Simulation summary

At the r²SCAN level, a Si vacancy near the interface of nitrided SiO2 on Si(110) (Si side of interface 1, 8.4 Å in, site bound to 4 Si) (remark: one site in one model; shallow levels aren't counted) shows an equilibrium charge state at EF = E_VBM of Si of 0.00 e and a thermodynamically stable charge state for EF at the Si CBM of -2 e.